{"formula": "chromium ruthenium iron germanide CrRuFeGe", "sg": "R3m, #160", "case": "neutral chromium vacancy (V_Cr), 32 atoms per supercell", "xc": "DFT (PBEsol)", "computed E_gap (HOMO-LUMO) [eV]": 0.000}
{"formula": "Ga6P2As3Sb", "sg": "Pm, #6", "case": "gallium-site lead (Pb_Ga) (next to 1 As and 3 P), 1 in every 12 substituted", "xc": "SOGGA", "computed E_gap (HOMO-LUMO) [eV]": 0.000}
{"formula": "Sb2AsS2", "sg": "C2/m, #12", "case": "arsenic-site cadmium (Cd_As), 1 in every 6 substituted", "xc": "DFT-LDA", "computed E_gap (HOMO-LUMO) [eV]": 0.000}
{"formula": "CuHgF5", "sg": "P-1", "case": "neutral F vacancy (next to 2 Cu), 28-atom cell", "xc": "hybrid DFT (HSE06)", "computed E_gap (HOMO-LUMO) [eV]": 0.935, "net magnetic moment of the simulation cell (spin only) [Bohr magnetons]": 1, "largest single-site spin moment (m_max) [Bohr magnetons]": 1.191}
{"formula": "CaV2O5", "sg": "Pmmn", "case": "Mn substituting for V, 1 in 8", "xc": "GW (G0W0@r2SCAN)", "computed E_gap (HOMO-LUMO) [eV]": 1.434}
{"formula": "digallium pentatelluride", "sg": "I4/m, #87", "case": "tellurium-site niobium (Nb_Te) (3-fold site), 1 in every 20 substituted", "xc": "DFT (PBEsol)", "computed E_gap (HOMO-LUMO) [eV]": 0.000}
{"formula": "Nb2Ga3Al3", "sg": "P-4m2", "case": "Zr substituting for Nb, 1 in 8", "xc": "BEEF-vdW", "computed E_gap (HOMO-LUMO) [eV]": 0.000}
{"formula": "WMo4S8Se2", "sg": "Cm, #8", "case": "molybdenum-site scandium (Sc_Mo) (site 3 of 4), 1 in every 12 substituted", "xc": "HSE06+D3(BJ)", "remark": "doubtful: the moment doesn't fit the electron count, so bands are partly filled on this k-mesh", "computed E_gap (HOMO-LUMO) [eV]": 0.000, "net magnetic moment of the simulation cell (spin only) [Bohr magnetons]": 0.778, "largest single-site spin moment (m_max) [Bohr magnetons]": 0.233}
{"formula": "gallium aluminum nitride Ga3AlN4", "sg": "Pmm2, #25", "case": "nitrogen-site silicon (Si_N) (next to 1 Al and 3 Ga), 1 in every 16 substituted", "xc": "DSH", "computed E_gap (HOMO-LUMO) [eV]": 1.423, "net magnetic moment of the simulation cell (spin only) [Bohr magnetons]": 1, "largest single-site spin moment (m_max) [Bohr magnetons]": 0.223}
{"formula": "2H-copper aluminum dioxide", "sg": "P63/mmc, #194", "case": "copper-site antimony (Sb_Cu), 1 in every 8 substituted", "xc": "DD-PBE0", "computed E_gap (HOMO-LUMO) [eV]": 0.000}
{"formula": "karrooite (magnesium dititanate)", "case": "titanium-site indium (In_Ti), 1 in every 12 substituted", "xc": "HSE12", "computed E_gap (HOMO-LUMO) [eV]": 2.856, "net magnetic moment of the simulation cell (spin only) [Bohr magnetons]": 1, "largest single-site spin moment (m_max) [Bohr magnetons]": 0.737}
{"formula": "GeSiN2O", "sg": "Pc, #7", "case": "nitrogen-site carbon (C_N) (site 1 of 4), 1 in every 16 substituted", "xc": "DFT (PBEsol)", "computed E_gap (HOMO-LUMO) [eV]": 0.879}
{"formula": "La5Y3Sb8", "sg": "R-3m", "case": "neutral La vacancy (site 3 of 3), 32-atom cell", "xc": "r2SCAN+rVV10", "computed E_gap (HOMO-LUMO) [eV]": 0.000}
{"formula": "La6SiGe2Se3", "sg": "C2/m, #12", "case": "neutral silicon on the germanium site (Si_Ge), 36 atoms per supercell", "xc": "hybrid DFT (HSE06)", "computed E_gap (HOMO-LUMO) [eV]": 0.000}
{"formula": "Hg3Zn5S4Te4", "sg": "Pm, #6", "case": "tellurium-site antimony (Sb_Te) (site 4 of 4), 1 in every 8 substituted", "xc": "hybrid DFT (HSE06)", "computed E_gap (HOMO-LUMO) [eV]": 0.000}
{"formula": "Al2Ge2O7", "sg": "P21/m, #11", "case": "germanium-site indium (In_Ge) (site 1 of 2), 1 in every 8 substituted", "xc": "DFT (PBEsol)", "computed E_gap (HOMO-LUMO) [eV]": 0.564}
{"formula": "In7GaP7Sb", "sg": "Cm, #8", "case": "neutral gallium on the indium site (Ga_In) (site 4 of 7), 32 atoms per supercell", "xc": "DFT (PBEsol)", "computed E_gap (HOMO-LUMO) [eV]": 0.000}
{"formula": "Cu2HgSiS2Se2", "sg": "C2, #5", "xc": "DFT-LDA", "computed E_gap (HOMO-LUMO) [eV]": 0.123, "computed largest gap near EF [eV]": 0.216}
{"formula": "Pt5S4Se6", "sg": "P-3m1", "case": "neutral Se-on-Pt antisite (site 1 of 3), 45-atom cell", "xc": "GFN1-xTB (tight binding)", "computed E_gap (HOMO-LUMO) [eV]": 0.000}
{"formula": "AlB2P3", "sg": "Pmm2, #25", "case": "neutral boron vacancy (V_B) (site 3 of 3), 48 atoms per supercell", "xc": "DFT-LDA", "computed E_gap (HOMO-LUMO) [eV]": 0.000}
{"formula": "trirutile Ta2VO6", "case": "tantalum-site tellurium (Te_Ta), 25% Te-doped", "xc": "HISS", "remark": "not the ground state", "computed E_gap (HOMO-LUMO) [eV]": 2.281, "net magnetic moment of the simulation cell (spin only) [Bohr magnetons]": 5, "largest single-site spin moment (m_max) [Bohr magnetons]": 2.342}
{"formula": "1T-titanium disulphide", "case": "titanium-site cobalt (Co_Ti), 1 in every 9 substituted", "xc": "vdW-DF-cx", "computed E_gap (HOMO-LUMO) [eV]": 0.000}
{"formula": "In3GaAs2Sb2", "sg": "C2, #5", "xc": "DFT (PBEsol)", "computed E_gap (HOMO-LUMO) [eV]": 0.000}
{"formula": "MgCu2SiSe4", "sg": "Pmn21, #31", "case": "copper-site nickel (Ni_Cu), 1 in every 8 substituted", "xc": "DFT (PBEsol)", "computed E_gap (HOMO-LUMO) [eV]": 0.000}